r²SCAN ΔSCF on r²SCAN+rVV10 geometries gives a Cl atom (bonded to Mo) of intact adsorbed MoO2Cl2 on C-type (bixbyite) In2O3(111) without adsorbates (coverage 0.56 × 10¹⁴ cm⁻²) (remark: not checked against measurements; at best metastable, as a reacted form is lower; less sure, as electrons probably drifted into a level that the hole pulls down) a core-level Cl 2p3/2 binding-energy shift (relative to Cl bonded to Mo in gaseous MoO2Cl2) of -2.31 eV and a final-state (screening) part of the Cl 2p3/2 shift (relative to Cl bonded to Mo in gaseous MoO2Cl2) of -1.36 eV.
r²SCAN ΔSCF on r²SCAN+rVV10 geometries gives a Cl atom (bonded to B, and to Ge of the surface) of intact adsorbed BCl3 on Ge(100)-p(2×2) (clean, buckled dimers) (coverage 0.78 × 10¹⁴ cm⁻²) (remark: not checked against measurements; partly dissociated, with a bond stretched by over 18%; at best metastable, as a reacted form is lower) a core-level Cl 2p3/2 binding-energy shift (relative to Cl bonded to B in gaseous BCl3) of -3.32 eV, an initial-state part of the Cl 2p3/2 shift (relative to Cl bonded to B in gaseous BCl3) of -0.42 eV and a final-state (screening) part of the Cl 2p3/2 shift (relative to Cl bonded to B in gaseous BCl3) of -2.90 eV.
PBEsol ΔSCF on r²SCAN+rVV10 geometries predicts that a Cl atom (in Cl4Nb; bonded to Nb, and to Ir of the surface; Cl-Nb 2.82 Å, Cl-surface Ir 2.41 Å) of reacted NbCl5 (split into Cl4Nb (on Ir and O) and Cl (on Ir)) on Ir(111), with a quarter layer of O in fcc hollows (2×2) (coverage 0.98 per nm²) (remark: not checked against measurements; other products may be lower) has a core-level Cl 2p3/2 binding-energy shift (relative to Cl bonded to Nb in gaseous NbCl5, a mean over 5 such atoms, after adding the adsorbate-free surface's work function) of -2.49 eV.
PBEsol ΔSCF on r²SCAN+rVV10 geometries gives a Cl atom (in Cl3Si; bonded to Si, and to Zr of the surface; Cl-Si 2.26 Å, Cl-surface Zr 2.66 Å) of the adsorbed product of the step SiCl3* → SiCl2* + Cl* (earlier: Si2Cl6 dissociates at its bond to SiCl3; SiCl3 = trichlorosilyl) on bare monoclinic-phase ZrO2 (-111) substrate (coverage 0.75 × 10¹⁴ cm⁻²) (remark: not checked against measurements; the product may have lower forms) a core-level Cl 2p3/2 binding-energy shift (relative to Cl bonded to Si in gaseous Si2Cl6) of -2.30 eV.
HSE06 ΔSCF on r²SCAN+rVV10 geometries gives a Cl atom (bonded to Hf of the surface) of reacted HCl (split into Cl (on Hf) and H (on O)) on HfO2(001) (monoclinic, fluorinated, bridging F: 7.6 nm⁻²) (coverage 0.95 × 10¹⁴ cm⁻²) (remark: not checked against measurements; one of several forms of this termination; the surface is metastable, as it has a lower form; other products may be lower) a core-level Cl 2p3/2 binding-energy shift (relative to Cl bonded to H in gaseous HCl) of -3.69 eV.
PBEsol ΔSCF on r²SCAN+rVV10 geometries gives a Cl atom (in Cl5W; bonded to W, and to Al of the surface; Cl-W 2.87 Å, Cl-surface Al 2.23 Å) of reacted WCl6 (split into Cl5OW (with O from the slab, on Al) and Cl (on Al)) on bare, unpassivated (0001) surface of the α polymorph of Al2O3 (coverage 0.73 × 10¹⁴ cm⁻²) (remark: not checked against measurements; other products may be lower) a core-level Cl 2p3/2 binding-energy shift (relative to Cl bonded to W in gaseous WCl6) of -1.84 eV.